Calculated properties

rhombohedral LaAlO$_{3}$, antisite Al on the La sublattice, at the chemical potential limit most favorable to the defect by r2SCAN with HSE06 band edges -> defect formation enthalpy with the Fermi energy at midgap 3.10 eV
Ba1 Sn1 Zn1 (space group P6$_{3}$/mmc) by r2SCAN+SOC (remark: The undoped crystal's own electrons and holes change the coefficient by 10 μV/K or more up to 10²⁰ per cm³ at 300 K, up to 10²⁰ at 600 K and up to 10²¹ at 900 K, and the second set's often at heavier doping and lower temperature too. Those values, of which some even have their sign reversed, hang on the overlap, and on giving electrons and holes the same relaxation time. r2SCAN can close a real gap) -> Seebeck coefficient at zero doping and T = 300 K -6 μV/K, Seebeck coefficient at zero doping and T = 600 K -9 μV/K, Seebeck coefficient at zero doping and T = 900 K -9 μV/K
La2 Pd4 Pt1 Sn3 (space group P$\bar{4}$m2) by DFT (r2SCAN) -> platinum electric field gradient (V$_{zz}$) 5.06 ×10²¹ V/m², asymmetry parameter η of the Pt EFG tensor 0.00
Bi2Ge2Te5 (space group R3m) by HSE06+SOC -> c-axis electrical conductivity per relaxation time σ/τ of the undoped material at 300 K 1.1 ×10¹⁸ per Ω m s, c-axis electrical conductivity per relaxation time σ/τ of the undoped material at 600 K 2.0 ×10¹⁸ per Ω m s, c-axis electrical conductivity per relaxation time σ/τ of the undoped material at 900 K 3.1 ×10¹⁸ per Ω m s
CuAu-ordered GaAlAs2 (space group P-4m2), interstitial Al by hybrid DFT (HSE06) -> (3+/+) thermodynamic transition level above the valence band edge 0.35 eV, (3+/+) thermodynamic transition level below the conduction band edge 1.49 eV
B1 Ca2 Cl1 N2 (space group Pnma), n-type conduction by r2SCAN+SOC -> peak relaxation-time-normalized power factor at 600 K 19 ×10¹⁰ W/(m K² s)
Au2 La1 Pd1 Zn2 (space group Cmmm) by DFT (r2SCAN) -> gold electric field gradient (V$_{zz}$) -14.4 ×10²¹ V/m², asymmetry parameter η of the Au EFG tensor 0.35, Au quadrupolar coupling constant C$_{Q}$ (absolute value) 190 MHz, highest NQR transition frequency for Au 96.9 MHz
Cr5 Mn1 Rh6 (space group Cmmm) by DFT (r2SCAN) -> energy above the convex hull 1 meV atom⁻¹
Al2 C1 Fe2 Y2 (space group C2/m) by r2SCAN+SOC -> orbital magnetic moment of iron with spins along [0.69 0 1] 0.057 Bohr magnetons, orbital magnetic moment of aluminum with spins along [0.69 0 1] -0.003 Bohr magnetons, μ$_{orb}$ of Fe (spins ∥ b) 0.043 Bohr magnetons, μ$_{orb}$ of Al (spins ∥ b) -0.002 Bohr magnetons
Cu2 O3 Si1 (space group Imm2), p-type carriers by HSE06+SOC -> thermopower at 900 K for a doping level of 1e+18 cm⁻³ 870 μV/K, thermopower at 900 K for a doping level of 1e+19 cm⁻³ 672 μV/K, thermopower at 900 K for a doping level of 1e+20 cm⁻³ 474 μV/K, thermopower at 900 K for a doping level of 1e+21 cm⁻³ 277 μV/K
O9 Pb3 Ti2 Zr1 (space group Pmm2), antisite Ti on the Zr sublattice, at the chemical potential limit most favorable to the defect by r2SCAN with HSE06 band edges (remark: Its formation energy is below zero at every Fermi level, so either the crystal takes up this defect in bulk, or a competing phase that would limit it isn't listed) -> defect formation enthalpy with the Fermi energy at midgap -0.31 eV
CeOs4As12 (space group Im-3) by DFT (r2SCAN) -> osmium electric field gradient (V$_{zz}$) 15.2 ×10²¹ V/m², asymmetry parameter η of the Os EFG tensor 0.00, Os quadrupolar coupling constant C$_{Q}$ (absolute value) 316 MHz, highest NQR transition frequency for Os 158 MHz
Pd12Pt3Zn (space group P4/mmm) by r2SCAN+SOC -> MCA constant -0.78 MJ/m³, magnetic anisotropy energy (MAE) -0.077 meV per magnetic atom
Ag1 Au1 (space group I4$_{1}$/amd) by DFT (r2SCAN) -> gold electric field gradient (V$_{zz}$) -2.19 ×10²¹ V/m², asymmetry parameter η of the Au EFG tensor 0.00, Au quadrupolar coupling constant C$_{Q}$ (absolute value) 28.9 MHz, highest NQR transition frequency for Au 14.5 MHz
TiCoIrPt (space group Pmmm), 193Ir Mössbauer spectrum by DFT (r2SCAN) -> QS(Ir) 2.20 mm/s, iridium electric field gradient (V$_{zz}$) 13.9 ×10²¹ V/m², asymmetry parameter η of the Ir EFG tensor 0.38
Co2 Ir1 Nb1 (space group Cmcm) by DFT (r2SCAN) -> iridium electric field gradient (V$_{zz}$) -9.81 ×10²¹ V/m², asymmetry parameter η of the Ir EFG tensor 0.32, Ir quadrupolar coupling constant C$_{Q}$ (absolute value) 194 MHz, highest NQR transition frequency for Ir 98.5 MHz
Au1 O2 Sc1 (space group R$\bar{3}$m) by DFT (r2SCAN) -> gold electric field gradient (V$_{zz}$) -28.0 ×10²¹ V/m², asymmetry parameter η of the Au EFG tensor 0.00, Au quadrupolar coupling constant C$_{Q}$ (absolute value) 370 MHz, highest NQR transition frequency for Au 185 MHz
Mg5 Pd6 Pt1 (space group Immm) by DFT (r2SCAN) -> platinum electric field gradient (V$_{zz}$) -7.30 ×10²¹ V/m², asymmetry parameter η of the Pt EFG tensor 0.26
Ba1 N2 Si1 (space group Cmce), interstitial N, at the chemical potential limit most favorable to the defect by r2SCAN with HSE06 band edges -> formation energy at the VBM for charge state -3 11.46 eV
Ir1 Li2 O3 (space group P$\bar{1}$) by DFT (r2SCAN) -> average Bader volume per Li atom 2.8 Å³, average Bader volume per Ir atom 11.8 Å³, average Bader volume per O atom 11.9 Å³
Co1 Ir5 Sc6 (space group Cmmm) by r2SCAN+SOC -> MCA constant 0.20 MJ/m³, magnetic anisotropy energy (MAE) 0.24 meV per magnetic atom
Br1 N1 Th1 (space group P4/nmm) by GW (G0W0@r2SCAN) -> theoretical E$_{g}$^dir 4.12 eV, theoretical electronic band gap E$_{g}$ with SOC included 3.86 eV, theoretical smallest direct gap including spin–orbit coupling (SOC) 4.00 eV
Cr1 Ir1 La1 O6 (space group P$\bar{3}$1c) by r2SCAN+SOC -> MCA constant 19.8 MJ/m³, magnetic anisotropy energy (MAE) 7.3 meV per magnetic atom
Ir2 Te2 Y5 (space group Cmce) by r2SCAN+rVV10 -> iridium electric field gradient (V$_{zz}$) 13.1 ×10²¹ V/m², asymmetry parameter η of the Ir EFG tensor 0.32, Ir quadrupolar coupling constant C$_{Q}$ (absolute value) 258 MHz, highest NQR transition frequency for Ir 131 MHz